A neutral Mn vacancy in Al2Mn (Fddd, orthorhombic) (supercell of 24 atoms) was studied in DFT (r2SCAN), where its density of states N(E) averaged over approximately EF ± 0.4 eV equals 0.584 states/eV per atom, its spin polarization ratio near the Fermi energy equals -37.37 %, its total spin magnetic moment of the cell equals 15.65 μB and its largest local spin magnetic moment μ_spin equals 3.040 μB.
Within hybrid DFT (HSE06), Cu-site Co in CuPt3Ca2 (R-3m, rhombohedral) (1 out of 4) is found to have a density of states N(E) averaged over approximately EF ± 0.4 eV of 0.387 states/eV per atom, a spin polarization ratio near the Fermi energy of -1.45 %, a total spin magnetic moment of the cell of 2.341 μB and a largest local spin magnetic moment μ_spin of 2.104 μB.
Al-site Au (next to 6 Al and 6 Co) in Al5Co2 (P6_3/mmc, hexagonal) (1 out of 20) was studied in hybrid DFT (HSE06) (remark: doubtful: the average over energy may be far from the value at the Fermi level itself, and can even change the other way), where its density of states N(E) averaged over approximately EF ± 0.4 eV equals 0.243 states/eV per atom.
Within DFT (r2SCAN), Nb-site vanadium (site 3 of 3) in Nb7BaO9 (P4/mmm, tetragonal) (1 out of 14) is found to have a density of states N(E) averaged over approximately EF ± 0.4 eV of 0.280 states/eV per atom.
CaIrPtSi2 (P4/nmm) was studied in DFT (r2SCAN), where its density of states N(E) averaged over approximately EF ± 0.4 eV equals 0.344 states/eV per atom.
Within AM05, Sb-site Bi in Sr4SbTe3 (Pm-3m, cubic) (1 out of 4) is found to have a density of states N(E) averaged over approximately EF ± 0.4 eV of 0.511 states/eV per atom.
A neutral B interstitial defect in Ni8Pt3Nb (P3m1, trigonal) (supercell of 36 atoms) was studied in BEEF-vdW, where its density of states N(E) averaged over approximately EF ± 0.4 eV equals 1.243 states/eV per atom, its spin polarization ratio near the Fermi energy equals -26.65 %, its total spin magnetic moment of the cell equals 7.854 μB and its largest local spin magnetic moment μ_spin equals 0.483 μB.
Within r²SCAN+SOC, a neutral Ti-on-Pt antisite defect in PtTi3Si4 (Pm, monoclinic) (supercell of 32 atoms) is found to have a density of states N(E) averaged over approximately EF ± 0.4 eV of 0.531 states/eV per atom.
Within DFT (r2SCAN), Mo2Ta2CN3 (P3m1, trigonal) is found to have a density of states N(E) averaged over approximately EF ± 0.4 eV of 0.314 states/eV per atom.
Within MS-PBEl, Pd-site Au (site 3 of 3) in GaPd4La2As3 (C222, orthorhombic) (1 out of 12) is found to have a density of states N(E) averaged over approximately EF ± 0.4 eV of 0.435 states/eV per atom.
Within MS1, Zr3Ta3Al2C4 (P3m1) is found to have a density of states N(E) averaged over approximately EF ± 0.4 eV of 0.308 states/eV per atom.
Cr-site vanadium (site 1 of 2) in CrMoC2 (P-3m1, trigonal) (1 out of 8) was studied in r²SCAN+rVV10, where its density of states N(E) averaged over approximately EF ± 0.4 eV equals 0.494 states/eV per atom.
NbRh3 (Pm-3m) was studied in DFT (r2SCAN), where its density of states N(E) averaged over approximately EF ± 0.4 eV equals 0.581 states/eV per atom.
Within DFT (LDA), Te-site I (next to 3 Sn) in SnHfSe2Te2 (P3m1, trigonal) (1 out of 8) is found to have a density of states N(E) averaged over approximately EF ± 0.4 eV of 0.274 states/eV per atom.
AlSc6Mg5 (Cmmm, orthorhombic) was studied in TM, where its density of states N(E) averaged over approximately EF ± 0.4 eV equals 0.941 states/eV per atom.
aluminium (Immm, orthorhombic) was studied in DFT (PBEsol), where its density of states N(E) averaged over approximately EF ± 0.4 eV equals 0.424 states/eV per atom.
Within DFT (r2SCAN), a neutral Rh-on-Pt antisite defect (site 5 of 5) in Pt14RhW (P4/mmm, tetragonal) (supercell of 32 atoms) is found to have a density of states N(E) averaged over approximately EF ± 0.4 eV of 1.170 states/eV per atom.
Cu-site Fe in Al3Cu2 (P-3m1, trigonal) (1 out of 12) was studied in DFT (PBEsol), where its density of states N(E) averaged over approximately EF ± 0.4 eV equals 0.271 states/eV per atom.
Hf2Pd3Ag (P4mm) was studied in DFT (LDA), where its density of states N(E) averaged over approximately EF ± 0.4 eV equals 0.414 states/eV per atom.
Au-site Ag in SnAuMg2 (P4/mmm, tetragonal) (1 out of 8) was studied in DFT (r2SCAN), where its density of states N(E) averaged over approximately EF ± 0.4 eV equals 0.311 states/eV per atom.
Within DFT (PBEsol), Nb2AlC MAX phase (P63/mmc) is found to have a density of states N(E) averaged over approximately EF ± 0.4 eV of 0.368 states/eV per atom.
Within DFT (LDA), orthorhombic nickel monogermanide is found to have a density of states N(E) averaged over approximately EF ± 0.4 eV of 0.326 states/eV per atom.
Within DFT (r2SCAN), a neutral Zn vacancy (site 2 of 3) in Ag6Zn6Sn (C2/m) (26-atom cell) is found to have a density of states N(E) averaged over approximately EF ± 0.4 eV of 0.283 states/eV per atom.
CdAl5Fe (Ama2, orthorhombic) was studied in DFT (PBEsol), where its density of states N(E) averaged over approximately EF ± 0.4 eV equals 0.342 states/eV per atom and its mixing energy relative to FeAl6 and FeCd6 in the Cmcm structure equals 45.20 meV per atom.